{"formula": "InAg3Sr2Sb4", "sg": "#115", "xc": "r2SCAN+rVV10", "E_F-referenced center of mass of the occupied Sb 5s partial DOS [eV]": -9.71, "electron occupation of the 5p subshell per antimony atom": 4.0, "E_F-referenced center of mass of the occupied Sb 5p partial DOS [eV]": -3.20}
{"formula": "BiYS", "sg": "#129", "xc": "r2SCAN+rVV10", "E_F-referenced center of mass of the occupied S 3p partial DOS [eV]": -3.58}
{"formula": "Np2MnNa3Te6", "sg": "#12", "xc": "r2SCAN+rVV10", "E_F-referenced center of mass of the occupied Te 5s partial DOS [eV]": -10.59, "electron occupation of the 5p subshell per tellurium atom": 4.7, "E_F-referenced center of mass of the occupied Te 5p partial DOS [eV]": -2.17}
{"formula": "Th5GeSb4", "sg": "I4/m", "xc": "r2SCAN+rVV10", "E_F-referenced center of mass of the occupied Ge 4p partial DOS [eV]": -2.06, "electron occupation of the 5s subshell per antimony atom": 1.4, "E_F-referenced center of mass of the occupied Sb 5s partial DOS [eV]": -9.65, "electron occupation of the 5p subshell per antimony atom": 3.6, "E_F-referenced center of mass of the occupied Sb 5p partial DOS [eV]": -2.94}
{"formula": "ZnGeAs2", "sg": "R3m", "xc": "r2SCAN", "E_F-referenced center of mass of the occupied As 4s partial DOS [eV]": -11.27, "electron occupation of the 4p subshell per arsenic atom": 3.9, "E_F-referenced center of mass of the occupied As 4p partial DOS [eV]": -3.32}
{"formula": "copper gallium telluride", "sg": "#160", "xc": "r2SCAN+rVV10", "E_F-referenced center of mass of the occupied Te 5s partial DOS [eV]": -12.24, "electron occupation of the 5p subshell per tellurium atom": 4.4, "E_F-referenced center of mass of the occupied Te 5p partial DOS [eV]": -3.82}
{"formula": "Hf2CAs", "sg": "#194", "xc": "r2SCAN", "E_F-referenced center of mass of the occupied As 4p partial DOS [eV]": -3.21}
{"formula": "La2InSb", "sg": "Cmcm", "xc": "r2SCAN+rVV10", "E_F-referenced center of mass of the occupied In 5p partial DOS [eV]": -1.21, "electron occupation of the 5s subshell per antimony atom": 1.5, "E_F-referenced center of mass of the occupied Sb 5s partial DOS [eV]": -8.87, "electron occupation of the 5p subshell per antimony atom": 3.7, "E_F-referenced center of mass of the occupied Sb 5p partial DOS [eV]": -2.08}
{"formula": "Hf3GeC2", "sg": "#194", "xc": "r2SCAN", "E_F-referenced center of mass of the occupied C 2p partial DOS [eV]": -3.64}
{"formula": "US4I", "sg": "#2", "xc": "r2SCAN+rVV10", "E_F-referenced center of mass of the occupied I 5p partial DOS [eV]": -2.18}
{"formula": "InCu3S4", "sg": "#121", "xc": "r2SCAN", "E_F-referenced center of mass of the occupied S 3p partial DOS [eV]": -3.56}
{"formula": "ZrAuBa2S5", "sg": "#36", "xc": "r2SCAN+rVV10", "E_F-referenced center of mass of the occupied S 3p partial DOS [eV]": -2.48}
{"formula": "Ag2YTe3", "sg": "#12", "xc": "r2SCAN+rVV10", "E_F-referenced center of mass of the occupied Te 5p partial DOS [eV]": -2.07}
{"formula": "ordered SnSe0.5S0.5", "sg": "#166", "xc": "r2SCAN+rVV10", "E_F-referenced center of mass of the occupied S 3p partial DOS [eV]": -3.97}
{"formula": "BiY6P2Se3", "sg": "#12", "xc": "r2SCAN+rVV10", "E_F-referenced center of mass of the occupied P 3p partial DOS [eV]": -3.44, "electron occupation of the 4p subshell per selenium atom": 4.7, "E_F-referenced center of mass of the occupied Se 4p partial DOS [eV]": -4.74}
{"formula": "Mo2ZrScC3", "sg": "#8", "xc": "r2SCAN", "E_F-referenced center of mass of the occupied C 2p partial DOS [eV]": -4.08}
{"formula": "La5SrAs6", "sg": "#12", "xc": "r2SCAN+rVV10", "E_F-referenced center of mass of the occupied As 4p partial DOS [eV]": -1.10}
{"formula": "ordered YAs0.75P0.25", "sg": "#65", "xc": "r2SCAN", "E_F-referenced center of mass of the occupied P 3p partial DOS [eV]": -2.34}
{"formula": "La4AsS3", "sg": "#221", "xc": "r2SCAN+rVV10", "E_F-referenced center of mass of the occupied As 4p partial DOS [eV]": -2.82, "electron occupation of the 3p subshell per sulfur atom": 4.5, "E_F-referenced center of mass of the occupied S 3p partial DOS [eV]": -4.55}
{"formula": "La5As4Se", "sg": "#12", "xc": "r2SCAN+rVV10", "E_F-referenced center of mass of the occupied As 4p partial DOS [eV]": -2.30, "electron occupation of the 4p subshell per selenium atom": 4.5, "E_F-referenced center of mass of the occupied Se 4p partial DOS [eV]": -3.99}
{"formula": "PbTe", "sg": "Pm-3m", "xc": "r2SCAN+rVV10", "E_F-referenced center of mass of the occupied Te 5p partial DOS [eV]": -2.01}
{"formula": "Sc6C2Sb3", "sg": "#139", "xc": "r2SCAN", "E_F-referenced center of mass of the occupied Sb 5p partial DOS [eV]": -3.17}
{"formula": "PbTh2C", "sg": "#166", "xc": "r2SCAN", "E_F-referenced center of mass of the occupied Pb 6p partial DOS [eV]": -1.85, "electron occupation of the 2p subshell per carbon atom": 3.0, "E_F-referenced center of mass of the occupied C 2p partial DOS [eV]": -2.55}
{"formula": "TaNb2Te4S2", "sg": "P3m1", "xc": "r2SCAN+rVV10", "E_F-referenced center of mass of the occupied Te 5p partial DOS [eV]": -2.67, "electron occupation of the 3p subshell per sulfur atom": 4.5, "E_F-referenced center of mass of the occupied S 3p partial DOS [eV]": -3.47}